Computed values

Crystal; Space group; System; Functional; Remark; Highest zone-center phonon [cm⁻¹]
hcp metallic silver; P63/mmc; strained +1.5% in shear between [11-20] and [0001]; SCC-DFTB (tight binding); without LO-TO splitting; 108
rhombohedral rubidium hexafluorotungstate(V); R-3; -; DFT (PBEsol); without LO-TO splitting; 677
tetragonal Pt2AuZn3; P4/mmm; pressure: 3 GPa; BEEF-vdW; without LO-TO splitting; 208
Sn2Zn3SSe4; R3m; -; DFT (PBEsol); "doubtful: differences from other cells or methods may come from unequal k-meshes, smearings or other settings; without LO-TO splitting"; 214
tetragonal Mg3Cu2In; P4/mmm; -; DFT (PBEsol); "doubtful: the k-mesh, or the interpolation on it, may be too coarse; without LO-TO splitting"; 262
ScTiIr; P-62m; -; PET-OMAD-S (machine-learned potential); without LO-TO splitting; 306
rhombohedral Cd3Zn2S4Se; R3m; under uniaxial strain of -1.5% in the [11-20] direction; Stillinger-Weber (force field); without LO-TO splitting; 446
rhombohedral Rb4PbP2; R-3m; -; HISS; without LO-TO splitting; 271
orthorhombic V4NiPd; Cmmm; +3% equibiaxial strain in (001); DFT (r2SCAN); without LO-TO splitting; 289
tetragonal Rb2MgSiS4; I-42m; -; DFT (r2SCAN); without LO-TO splitting; 509
trigonal RbKAu2Se2; P-3m1; -; optPBE-vdW; without LO-TO splitting; 130
Ba2SnOS3; Immm; -; MACE-MPA-0 (machine-learned potential); without LO-TO splitting; 352
Ga3In2N4Sb; Cm; -; DFT (PBEsol); without LO-TO splitting; 604
rhombohedral ZnBi2TiO6; R3; -; r2SCAN+D3(BJ)-ATM; without LO-TO splitting; 698
In5Ga2P5As2; R3m; +1.5% biaxial strain in the (0001) plane, other dimensions held; hybrid DFT (HSE06); without LO-TO splitting; 362
orthorhombic Au2GeSe3; Imm2; -; PET-MAD-S 1.6 (machine-learned potential); without LO-TO splitting; 265
rhombohedral K4ZnSb2; R-3m; -; DFT (PBEsol); without LO-TO splitting; 280
tetragonal Ru3ZnSiGe; I4/mmm; -; PET-OMat-S (machine-learned potential); without LO-TO splitting; 302
trigonal Lu2HfN3; P-3m1; lattice parameters set to Y2HfN3 values; DFT (r2SCAN); without LO-TO splitting; 487
trigonal InGa5Sb6; P3m1; -3% equibiaxial strain in (10-10); DFT (PBEsol); without LO-TO splitting; 226
hexagonal tungsten monohydride; P63/mmc; -3% equibiaxial strain in (0001); DFT (PBEsol); without LO-TO splitting; 1111
rhombohedral SrNiAuCd; R3m; +4.5% equibiaxial strain in (11-20); DFT (r2SCAN); without LO-TO splitting; 197
trigonal Cd5HgSTe5; P3m1; -; DFT (PBEsol); without LO-TO splitting; 265
orthorhombic WCo; Pmma; +0.75% equibiaxial strain in (001); hybrid DFT (HSE06); without LO-TO splitting; 261